gas-phase ligand-exchange reaction RuHCl3 + SiH4 → RuH2Cl2 + SiH3Cl; ωB97M-V//ωB97X-D3(BJ) (remark: not checked against measurements; a ground state's spin is unsure; spin-contaminated); activation enthalpy at 298 K relative to the separated reactants on the singlet surface: 11.4 kJ/mol
O-transfer channel of the gas-phase CoCl2 + N2O reaction leading to CoOCl2 + N2; r²SCAN-D4//ωB97X-D3(BJ) (remark: the same calculation in ωB97M-V missed its lab check on activation energies; a far lower saddle may exist); Δ‡H at 298 K (quartet path, vs. separated reactants): 82.6 kJ/mol
Nb(NH2)Cl4 + NH3 → Nb(NH2)2Cl3 + HCl (gas-phase protonolysis); ωB97M-V//ωB97X-D3(BJ) (remark: this method missed its lab check on activation energies; a lower saddle may exist); activation enthalpy at 298 K relative to the separated reactants on the singlet surface: 44.9 kJ/mol
gas-phase oxidative addition MoHCp(CO)2 + CH3OH → MoH2(CH3O)Cp(CO)2; PW6B95-D3(BJ)//ωB97X-D3(BJ) (remark: the same calculation in ωB97M-V missed its lab check on activation energies); activation enthalpy at 298 K relative to the separated reactants on the singlet surface: 17.0 kJ/mol
WF3I3 + HI → WF2I4 + HF (gas-phase protonolysis); PBE0-D3(BJ)//ωB97X-D3(BJ) (remark: the same calculation in ωB97M-V missed its lab check on activation energies); activation enthalpy at 298 K relative to the separated reactants on the singlet surface: 69.9 kJ/mol
Ta(CH3)3(OH)Cl + H2O → Ta(CH3)3(OH)2 + HCl (gas-phase protonolysis); PBE0-D3(BJ)//ωB97X-D3(BJ) (remark: the same calculation in ωB97M-V missed its lab check on activation energies); activation enthalpy at 298 K relative to the separated reactants on the singlet surface: 26.8 kJ/mol
WHBr4 + H2 → WH2Br3 + HBr (gas-phase protonolysis); r²SCAN-D4//ωB97X-D3(BJ) (ωB97X-V for some structures) (remark: the same calculation in ωB97M-V missed its lab check on activation energies; the saddle lies below the separated products; strong spin-orbit coupling is left out); enthalpy of activation at 298 K (doublet pathway, from separated reactants): 77.9 kJ/mol
the gas-phase oxidative addition Pt(CH3)2 + HF → PtH(CH3)2F; ωB97M-V//ωB97X-D3(BJ) (remark: this method missed its lab check on activation energies); activation enthalpy at 298 K relative to the separated reactants on the singlet surface: 51.5 kJ/mol
TiFI3 + HF → TiF2I2 + HI (gas-phase protonolysis); r²SCAN-D4//ωB97X-D3(BJ) (remark: the same calculation in ωB97M-V missed its lab check on activation energies); activation enthalpy at 298 K relative to the separated reactants on the singlet surface: 13.9 kJ/mol
SnCl4 + CH3SH → Sn(CH3S)Cl3 + HCl (gas-phase protonolysis); CCSD(T)//ωB97X-D3(BJ) (remark: the same calculation in ωB97M-V missed its lab check on activation energies; its basis overbinds saddles with such heavy atoms, so the barrier is probably too low); activation enthalpy at 298 K relative to the separated reactants on the singlet surface: 55.8 kJ/mol
Si(CH3)(NH2)3 + NH3 → Si(NH2)4 + CH4 (gas-phase protonolysis); CCSD(T)//ωB97X-D3(BJ) (remark: the same calculation in ωB97M-V missed its lab check on activation energies); activation enthalpy at 298 K relative to the separated reactants on the singlet surface: 180.9 kJ/mol
the gas-phase protolysis RuF5 + CH3CH2OH → Ru(CH3CH2O)F4 + HF; r²SCAN-D4//ωB97X-D3(BJ) (remark: the same calculation in ωB97M-V missed its lab check on activation energies; the saddle lies below the separated products); Δ‡H at 298 K (quartet path, vs. separated reactants): -104.9 kJ/mol
abstraction reaction Sn(CH3)4 + O → Sn(CH2)(CH3)3 + OH in the gas phase; r²SCAN-D4//ωB97X-D3(BJ) (remark: the same calculation in ωB97M-V missed its lab check on activation energies); H(TS) − H(separated reactants) at 298 K on the triplet (S = 1) surface: -23.8 kJ/mol
RuCl3F + HF → RuCl2F2 + HCl (gas-phase protonolysis); PW6B95-D3(BJ)//ωB97X-D3(BJ) (remark: the same calculation in ωB97M-V missed its lab check on activation energies; the saddle lies below the separated products; a ground state's spin is unsure); activation enthalpy at 298 K (from separated reactants, quintet path): 34.7 kJ/mol
the gas-phase protolysis SiCl3NH2 + NH3 → SiCl2(NH2)2 + HCl; CCSD(T)//ωB97X-D3(BJ) (remark: the same calculation in ωB97M-V missed its lab check on activation energies); activation enthalpy at 298 K relative to the separated reactants on the singlet surface: 37.0 kJ/mol
the gas-phase protolysis Mo(N(CH3)2)4 + CH3CH(CH3)OH → Mo(CH3CH(CH3)O)(N(CH3)2)3 + HN(CH3)2; PBE0-D3(BJ)//ωB97X-D3(BJ) (remark: the same calculation in ωB97M-V missed its lab check on activation energies); activation enthalpy at 298 K relative to the separated reactants on the singlet surface: 10.5 kJ/mol